Simulation summary

- side-chain bond scission in cyclo[C(C(CH2)(CH3))CHCHC(CH3)(O)CHCH]* to form cyclo[C(C(CH)(CH3))CHCHC(CH3)(O)CHCH]* and H* on Ru(10-11): harmonic transition-state theory on optB88-vdW//rev-vdW-DF2 (remark: the same calculation in rev-vdW-DF2 missed its lab check on barriers) log10 of the forward rate constant in s⁻¹ (200 °C) 6.3, log10 of the forward rate constant in s⁻¹ (300 °C) 7.5, log10 of the forward rate constant in s⁻¹ (400 °C) 8.3, log10 of the backward rate constant in s⁻¹ (300 °C, per site at unit coverages) 6.6
- the reaction Mo(CH2CHCHCH2)3* → Mo(CH2CHCHCH2)2(CH2CHCCH2)* + H* on Mo(110): harmonic transition-state theory on RPBE//rev-vdW-DF2 log10 of the forward rate constant in s⁻¹ (200 °C) 9.1, log10 of the forward rate constant in s⁻¹ (300 °C) 9.9, log10 of the forward rate constant in s⁻¹ (400 °C) 10.4, log10 of the backward rate constant in s⁻¹ (300 °C, per site at unit coverages) 4.2, log10 of the reaction probability per collision from the gas (300 °C) 0.0